Computed values

optB88-vdW predicts that Ag3NbSe2Te2 (Cmm2) (remark: doubtful: it includes the strain energy of another functional's geometry) has a formation enthalpy of -0.28 eV per atom. AM05 predicts that tetragonal YBaSe2F (P4/mmm, no. 123) has an orientationally averaged effective hole mass (harmonic average) of 0.434 m_0. LAK predicts that cubic SrCaPtCu intermetallic (F-43m, no. 216) has an atomic volume of 24.7 Å3/atom. revTPSS gives tetragonal Ru2SrSiP (I4mm, no. 107) a formation enthalpy of -0.78 eV per atom.